- amorphous indium-zinc oxide (2:1 In:Zn), In atom (bonded to 6 O; 3.08 Å from the defect) at interstitial H (charge +1; as a hydroxyl; nearest metals In at 2.7 Å, In at 2.8 Å, Zn at 2.8 Å, In at 2.9 Å and In at 3.1 Å): r2SCAN (remark: such values missed their lab check, which had only other elements; a learned potential made the glass) quadrupole coupling C_Q of ¹¹⁵In 207 MHz, field-gradient asymmetry η 0.63